| formula | symmetry | system | functional | remark | result | measured |
|---|---|---|---|---|---|---|
| TiZrHfSe6 | P312, #149 | isolated sheet, 1-layer-thick film | PBE+D3(BJ) | - | ionization potential 5.26 eV | - |
| PtSnS2Se2 | Pm, #6 | isolated sheet, 1-layer-thick film | HSE06@PBE | - | computed bandgap energy 1.57 eV | - |
| SiC | I-4m2 | under +0.5% of biaxial strain in the (001) plane | PBE | - | lattice constant a 3.112 Å; cell length c 4.376 Å | - |
| Sn3Se5S | - | isolated sheet | PBEsol | doubtful | EA 5.20 eV | - |
| NbLaBa2O6 (010) | C2/m, #12 | 6.1 Å thick layer | WC | - | ionization potential 4.40 eV | - |
| Co2ReWP2 (100) | Pmn21, #31 | 3.8 Å thick layer | PBEsol | - | N(E) within ~0.2 eV of E_F 1.092 states/eV per atom | - |
| Ga9InAl2N12 | Cm, #8 | - | PBEsol | - | electron band mass 0.18 mₑ | - |
| Al4P3As | R3m | - | PBEsol | - | formation energy -0.53 eV atom⁻¹ | - |
| cassiterite (SnO2) | - | (001) surface plane, 8.0 Å thick layer | PBE+D3 | - | EA 6.07 eV | SnO2 (P42/mnm): electron affinity 4.3 eV |
| NiFe2Mn | Pmmm, #47 | - | PBE | doubtful | computed bandgap energy 0.00 eV | - |
| Ni2PdPt (110) | Pmmm, #47 | 8.7 Å thick layer | PBEsol | - | E_vac − E_F 5.31 eV | - |
| Mg2AgZn | Fm-3m | - | PBE | - | lattice constant a 6.640 Å | - |